First-principles data

CO on Ru(10-15) (1.35 nm² cell) was studied in r2SCAN+rVV10//rev-vdW-DF2 (remark: the surface itself rearranges; a forced packing, past saturation), where its average adsorption energy per adsorbate at a coverage of 18.5 nm⁻² (negative if bound) equals -1.29 eV.

Within r2SCAN+rVV10, the Al_Hf defect at the head-to-tail 90° (011) domain wall in Pca21 Hf0.5Zr0.5O2 (a twin that exchanges b and c, by the operation (a,c,b), cations ordered in planes that alternate along a, charge -1, defect at (0, 0, 0) of the non-polar parent's cell, one defect per 75 Å² of wall) (remark: not checked against measurements; the periodic cell distorts the wall's potential step; the wall slides freely from some places; uncorrected for its images' field, which can attract the wall) is found to have a defect binding energy at the domain wall, where positive values favor binding of 0.289 eV.

Within r2SCAN meta-GGA, a Ga atom (bonded to 4 O; 3.52 Å from the defect) at an O vacancy holding two H (charge 0; as one H on metal and a hydroxyl; the missing O was bonded to 3 In; nearest metals In at 2.0 Å, In at 2.1 Å, In at 2.3 Å, Zn at 3.0 Å and Zn at 3.2 Å) in amorphous InGaZnO4 (remark: such values missed their lab check; a learned potential made the glass; it may ionize in a larger cell; includes a lasting rearrangement of the glass) is found to have a ⁷¹Ga C_Q of 26.3 MHz and an EFG asymmetry parameter η of 0.81.

The reaction HfCl4 → HfCl3* + Cl* at a full inhibitor layer of butylphosphonic acid (bound by BuPO3H2 → PC4H10O3* + ½ H2; 5.4 per nm²), less one molecule per cell, on pristine W(110) (1.48 nm² cell) was studied in r2SCAN+rVV10 (remark: not checked against measurements; the inhibitors move aside, over an unknown barrier; the reference layer relaxed to a lower form; the top may be a constrained point on the way into the layer), where its transition-state energy relative to the separated reactants equals 0.37 eV and its ΔE_TS, inhibited minus uninhibited surface, each at its best site equals 3.39 eV.

Within r2SCAN ΔSCF on r2SCAN+rVV10 geometries, an O atom (in C6H20HfN3O3Sn; bonded to H, Sn and Hf) of the adsorbed product of the step Sn-O-H* + Hf(NMe2)4 → Sn-O-Hf(NMe2)3* + HNMe2 (earlier: SnCl4 binds at O-H and loses Cl as HCl, then H2O replaces the grafted group's Cl with OH, releasing HCl (three times)) on α-cristobalite SiO2(101) with 4.9 single silanols per nm² (coverage 0.61 per nm²) (remark: not checked against measurements; the product may have lower forms) is found to have an O 1s core-level shift with respect to O bound to 2 H atoms in gaseous H2O of -2.18 eV, an O 1s XPS shift due to initial-state effects, relative to O with 2 bonded H neighbors in H2O vapor of 0.58 eV and a screening contribution to the O 1s binding energy shift with respect to O bound to 2 H atoms in gaseous H2O of -2.76 eV.

an isolated pair of neutral S and Au atoms (lowest electronic state found, relative to the separate atoms) was studied in scalar-relativistic Hartree-Fock (remark: not checked against measurements), where its interaction energy at a separation of 0.7 Å equals 594.4 eV, its interaction energy at a separation of 0.8 Å equals 361.3 eV, its interaction energy at a separation of 0.9 Å equals 220.7 eV, its interaction energy at a separation of 1 Å equals 136.6 eV, its interaction energy at a separation of 1.1 Å equals 85.58 eV and its interaction energy at a separation of 1.2 Å equals 54.29 eV.

Within PBE0-D3(BJ)/SMD//B3LYP-D4 with no outer waters, the aqueous half-reaction [Pt(OH)5(H2O)]⁻ + 2 H⁺ + 2 e⁻ ⇌ [Pt(OH)3(H2O)]⁻ + 2 H2O (remark: the same calculation in ωB97M-V/SMD missed its lab check; the method's mean absolute error on like measurements is 0.38 V) is found to have a standard electrode potential vs SHE of 0.90 V.

Within r2SCAN meta-GGA, lithium on the aluminum site in alpha-alumina (charge -2) is found to have an off-centre shift of lithium relative to the lattice site of 0.14 Å.

Y3Ni4B4C3 [I4/mmm] (r2SCAN structure) was studied in LAK + Boltzmann transport with a constant mean free path (remark: not checked against measurements), where its orbital MR (B ⊥ I, Bλ = 100 T nm, three-axis average) equals 3.2 %, its orbital MR (B ⊥ I, Bλ = 1000 T nm, three-axis average) equals 73 %, its longitudinal orbital magnetoresistance Δρ/ρ at Bℓ = 100 T nm, averaged over three axes equals 1.3 % and its longitudinal orbital magnetoresistance Δρ/ρ at Bℓ = 1000 T nm, averaged over three axes equals 16 %.

Within r2SCAN meta-GGA, paired Al and Lu vacancies in cubic Al-Lu compound Al2Lu [Fd-3m] (remark: this method missed its lab check on diffusion in compounds) is found to have a diffusion energy barrier of 0.81 eV and a diffusion activation energy Q, E_f + E_m, stoichiometric composition at 300 °C of 4.17 eV.

Within harmonic transition-state theory on r2SCAN+rVV10//rev-vdW-DF2, breakdown of CCCCC already adsorbed on iridium (211) into CCC* and C2* (remark: the same calculation in rev-vdW-DF2 missed its lab check on barriers) is found to have a 200 °C forward rate constant, log10(k/s⁻¹) of 1.4, a 300 °C forward rate constant, log10(k/s⁻¹) of 3.4, a 400 °C forward rate constant, log10(k/s⁻¹) of 4.8 and a 300 °C reverse rate constant per site at unit coverages, log10(k/s⁻¹) of -4.4.

rutile TiO2 with 2 Y_Ti and 1 V_O per 8-f.u. cell (lowest arrangement found, (110) film clamped to the lattice of MoO2, space group C2) was studied in DFT-LDA (remark: not checked against measurements; the rutile cell is partly reconstructed; functionals give different space groups; for one orientation of the dopants), where its ΔE_strain relative to the unstrained structure equals 232.2 meV per formula unit, its avg. in-plane stress (tensile +, compressive −) equals -0.1 GPa, its in-plane lattice-mismatch strain via basal parameter a (negative if compressive) equals 2.52 % and its in-plane strain ε_c imposed through lattice constant c (tensile > 0) equals -11.03 %.

The reaction MoO2Cl2 → MoO2Cl* + Cl* on clean NiAl (110) facet (0.92 nm² cell, gas at 10 Pa) was studied in transition-state theory on r2SCAN+rVV10 (remark: this method missed its lab check on sticking probabilities; a higher saddle may lie on the way; a structure isn't fully relaxed; the product can fall back, so it assumes a further step that takes 1 s), where its log10 of the site-normalized net reaction rate in s⁻¹ at 150 °C, with competing channels neglected equals 1.6, its log10 of the site-normalized net reaction rate in s⁻¹ at 250 °C, with competing channels neglected equals 1.4, its log10 of the site-normalized net reaction rate in s⁻¹ at 350 °C, with competing channels neglected equals 1.3 and its log10 of the site-normalized net reaction rate in s⁻¹ at 450 °C, with competing channels neglected equals 1.2.

iPr-amd adsorbed on Cu(111) (iPr-amd: N,N'-diisopropylacetamidinate) was studied in optB88-vdW//rev-vdW-DF2 (remark: the same calculation in rev-vdW-DF2 missed its lab check), where its formation energy w.r.t. CH4(g) + NH3(g) + H2(g) equals 5.78 eV.

LiSnS2 [R-3m] (r2SCAN structure) was studied in HSE06 hybrid DFT (remark: the lattice has imaginary phonons at 295 K in one or more functionals), where its ρλ along the a axis at constant λ equals 19.3 ×10⁻¹⁶ Ω m², its (ρ₀λ)_c, constant mean free path equals 24.4 ×10⁻¹⁶ Ω m² and its resistivity times electron mean free path (same λ for all states, from the directional mean of the conductivity) equals 20.7 ×10⁻¹⁶ Ω m².

Te substituting for Se in free-standing monolayer 1T-ZrSe2 was studied in rev-vdW-DF2, where its lowest-energy charge state for a mid-gap Fermi level equals 0.00 e.

Within r2SCAN-D4//ωB97X-D3(BJ), F⁻ formation from gaseous PFBr2 by electron-induced ion-pair dissociation, leaving PBr2⁺ (remark: not checked against measurements) is found to have a thermodynamic threshold energy at 0 K of 9.99 eV.

an unsupported (100) nanosheet comprising 6 cationic layers of orthorhombic Pca21-ZrO2 (polar axis c, 1×2 cell, bare, doped with 1 Si for Zr per 51 Å² cell, dopants in the second cation layer) was studied in PBEsol on r2SCAN+rVV10 geometries (remark: not checked against measurements; includes the doped film's leaving its phase), where its E_sol (α-cristobalite in, m-ZrO2 out) equals 0.218 eV per Si and its vacuum-level step change ΔΔE_vac (doped minus undoped, dopant side minus opposite side) equals -0.05 eV.

Within ωB97M-V//ωB97X-D3(BJ), gaseous InCl2(SMe) (name: dichloro(methanethiolato)indium) is found to have an In 5s character of the excess-electron orbital in the relaxed anion of 33 %, an In 5p character of the excess-electron orbital in the relaxed anion of 28 %, a Cl 3p character of the excess-electron orbital in the relaxed anion of 17 %, a S 3p character of the excess-electron orbital in the relaxed anion of 14 %, a proportion of the additional electron's orbital in the relaxed negative ion not described by the free atoms' occupied shells of 6 % and an rms radius of the anion orbital holding the extra electron after geometry relaxation of 2.2 Å.

Within HSE06 on r2SCAN geometries, an O atom (bonded to 3 In and 1 Zn; 2.64 Å from the defect) at interstitial H (charge -1; as H on metal; nearest metals Zn at 1.6 Å, In at 2.1 Å, Ga at 2.7 Å, In at 2.8 Å and In at 3.3 Å) in In-Ga-Zn oxide (amorphous, 2:2:1 metal atomic ratio) (remark: such values missed their lab check; a learned potential made the glass; usually not the lowest form at this charge; includes a lasting rearrangement of the glass) is found to have a ¹⁷O quadrupole coupling C_Q (eQV_zz/h) of -2.75 MHz.

the decomposition of adsorbed Mo((CH3)3CNH)(NH2) to adsorbed Mo(NH2) and (CH3)3CNH on the (001) surface of β-Mo2N terminated by molybdenum and nitrogen was studied in harmonic transition-state theory on r2SCAN+rVV10//rev-vdW-DF2 (remark: the same calculation in rev-vdW-DF2 missed its lab check on barriers; the program warned about an electronic state), where its 200 °C forward rate constant, log10(k/s⁻¹) equals 2.1, its 300 °C forward rate constant, log10(k/s⁻¹) equals 4.0 and its 400 °C forward rate constant, log10(k/s⁻¹) equals 5.3.

A surface Si atom (bonded to 4 Ni and Si, and to Ga of the adsorbate; 0.2 Å above the adsorbate-free surface's top heavy atom; one of 2 alike) beside reacted GaCl3 (split into Cl2Ga (on Ni and Si) and Cl (on Si)) on pristine (010) facet of Pnma NiSi (smallest lattice constant b) (coverage 0.89 per nm²) was studied in r2SCAN on r2SCAN+rVV10 geometries (remark: the thin slab distorts; the surface is metastable, as it has a lower form; other products may be lower), where its Bader charge on Si in the ground state equals 0.17 e and its q_Bader(Si) with the core hole (hole charge included) equals -0.59 e.

Within transition-state theory on ωB97M-V//r2SCAN+rVV10 with a CCSD(T) cluster correction, the etch step (*Si)3SiH + HF(g) + H2O(g) → (*Si)3SiF + H2(g) + H2O(g) (HF replacing H, with H2O as the proton's relay) on H-terminated Si(111) with one H per top-layer Si atom (1.15 nm² cell) (remark: r2SCAN+rVV10 missed its lab check on barriers) is found to have a log10 of the rate coefficient in s⁻¹ for crossing the activation barrier from the adsorbed state, 25 °C of -13.8, a log10 of the rate coefficient in s⁻¹ for crossing the activation barrier from the adsorbed state, 250 °C of -3.5 and a log10 of the rate coefficient in s⁻¹ for crossing the activation barrier from the adsorbed state, 600 °C of 2.0.

Within PBE0-D3(BJ)//ωB97X-D3(BJ), the gas-phase dissociative electron attachment e⁻ + ZrCl(NMe2) → ZrCl⁻ + NMe2 (remark: not checked against measurements; a ground state's spin is unsure) is found to have a thermodynamic threshold energy at 0 K of 2.96 eV.

Na on In's site in bixbyite In2O3 [Ia-3] (on the 24d site with 6 O neighbours at a mean 2.19 Å) was studied in HSE06 hybrid DFT, where its lowest stable defect charge state equals -2 e.

Within optB88-vdW//rev-vdW-DF2, the reaction Ru(acac)2(CO)* → Ru(acac)(CO)* + acac* on Al-terminated RuAl(100) (acac: acetylacetonate) (remark: this method puts whole depositions too far uphill) is found to have a reaction energy for separately adsorbed reactants and products of -0.17 eV.

Within r2SCAN meta-GGA, oxygen on the phosphorus site in zinc-blende gallium phosphide [F-43m] (net spin 0 μB at charge +1 and 1 μB at charge 0) (remark: this level is far from its measurements; such values missed their lab check) is found to have a relaxation energy in charge state +1, from the equilibrium geometry of charge state 0 of 0.38 eV, an electron–phonon coupling strength (Huang–Rhys factor) in charge state +1, from the geometry of charge state 0 of 23, a ħΩ (charge +1, +1/0 configuration coordinate) of 16 meV, a relaxation energy in charge state 0, from the equilibrium geometry of charge state +1 of 0.27 eV, an electron–phonon coupling strength (Huang–Rhys factor) in charge state 0, from the geometry of charge state +1 of 17 and a ħΩ (charge 0, +1/0 configuration coordinate) of 15 meV.

Within rev-vdW-DF2, Al(Me-amd)Cl adsorbed on Al-terminated θ-CuAl2(001) (Me-amd: N,N'-dimethylacetamidinate) is found to have a nearest-neighbor distance from adsorbate Al to surface Al of 2.58 Å, a shortest N–Al bond length between adsorbate and surface of 1.97 Å, a shortest C–Al bond length between adsorbate and surface of 2.11 Å, a r(Al–N) within the adsorbate of 1.97 Å, a max. C-N bond length (adsorbate) of 1.54 Å and a r(Al–C) within the adsorbate of 2.54 Å.

orthorhombic tantalum nickel selenide (r2SCAN structure, axes a < b < c) was studied in LAK + Boltzmann transport with a constant relaxation time (remark: the same calculation in r2SCAN missed its lab check on Hall coefficients for a constant mean free path; without dispersion, so weakly bound layers or chains may lie too far apart; the mean Hall coefficient's sign depends on the scattering that is assumed; so anisotropic that a polycrystal's value can lie far from the mean), where its ordinary Hall coefficient R_0 at 295 K in a weak field parallel to a (negative for electron-like carriers) equals -18.8 ×10⁻¹⁰ m³/C, its ordinary R_H at 295 K (H ∥ b, low-field limit, negative if electron-like) equals 126 ×10⁻¹⁰ m³/C, its R_H (ordinary, B → 0, B ∥ c, T = 295 K, negative if electron-like) equals -72.8 ×10⁻¹⁰ m³/C and its orientation-averaged normal Hall coefficient at 295 K (low field, negative for n-type conduction) equals 11.3 ×10⁻¹⁰ m³/C.

Within PBEsol on r2SCAN geometries, slip by 1/2[1-10] on (111) in GaAs [F-43m] (in the shuffle set, under 3% tensile strain along the plane's normal, counting the work against that constant stress) (remark: not checked against measurements) is found to have an unstable SFE with both in-plane and out-of-plane relaxation of 1061 mJ/m².

Within r2SCAN meta-GGA, Sn_W in a-WN (mean over sites) (remark: a learned potential made the glass) is found to have a net Bader charge of Sn of 1.17 e, a Sn Bader volume of 14.9 Å3, a local moment on the Sn atom of 0.0 μB and a NN distance around Sn of 2.15 Å.

Within r2SCAN+rVV10, wurtzite AlN with 8.33% Sc on the cation sublattice ((0001) film at +1% biaxial strain, one quasi-random Al44Sc4N48 cell, lowest unconstrained path found for polarization reversal in 48 formula units) is found to have a V_TS per cation of 21.86 Å3, a c/a ratio at the transition state of 1.580 and a calculated energy band gap (at the transition state) of 4.09 eV.